Calculated properties

BaCaGeS4 (space group P2_1/m) by HISS → calculated widest gap near the Fermi level 3.925 eV, calculated gap between filled and empty levels 3.925 eV
ZrTi2VN4 (space group R-3m), substitutional S on the N site (next to 3 Ti and 3 Zr), 1 in every 16 substituted by r2SCAN+D3(BJ)-ATM → substitution energy 2.3 eV
BaMnS2O8 (space group R-3), neutral Mn on the S site, 36-atom host supercell, chemical potentials taken from the elemental phases by r2SCAN+rVV10 (remark: doubtful: it includes the strain energy of another functional's geometry) → formation energy 1.1 eV
LaHS2 (space group P21/m) by GAM (remark: doubtful: the cell is unstable against strain in DFT) → shear modulus (Hill average) 13.68 GPa, Young's modulus (Hill average) 36.89 GPa, Poisson's ratio (Hill average) 0.348, longitudinal speed of sound in a polycrystal 4.010 km/s, transverse speed of sound in a polycrystal 1.934 km/s, elastic Debye temperature 227.1 K
RuNi3Ge2 (space group Pmc2_1) by optB88-vdW → density of states within about 0.4 eV of the Fermi level 0.664 states/eV per atom
Zr4GaGe7 (space group C2) by r2SCAN+rVV10 → density of states within about 0.4 eV of the Fermi level 0.222 states/eV per atom
Be3ZnTe4 (space group P-43m), Ga substituting for Be, 1 in 12 by SOGGA → calculated widest gap near the Fermi level 1.155 eV, calculated gap between filled and empty levels 0.000 eV
Sr2Ag4BiSb3 (space group C222) by HSEsol → density of states within about 0.4 eV of the Fermi level 0.206 states/eV per atom